Computed values

We ran r2SCAN+rVV10 on a free-standing (100) film of 6 cation layers cut from monoclinic (P21/c) HfO2 (with 1 × (O replaced by 2 F) on each face per 27 Å² cell) (remark: not checked against measurements) and found that its surface stress along the cell's 5.18 Å edge (positive if tensile) is 0.73 N/m, its surface stress perpendicular to the cell's 5.18 Å edge (positive if tensile) is 0.63 N/m and its magnitude of the shear surface stress along the cell's 5.18 Å edge is 0.00 N/m.